Computed values

Task: estimate the DFT-r2SCAN result for CrRh3 (P63/mmc).
Answer: mean atomic volume 13.6 A^3/atom

Task: estimate the DFT-r2SCAN result for Pd₃Si₄ (C2/m).
Answer: mean atomic volume 15.8 A^3/atom

Q: What does WC give for Sc₂AsPO₆ (R3m)?
A: The mean atomic volume is 14.2 A^3/atom.

Task: estimate the MACE-MPA-0 (machine-learned potential) result for Sr₂IrCdIn (Cm).
Answer: mean atomic volume 29.3 A^3/atom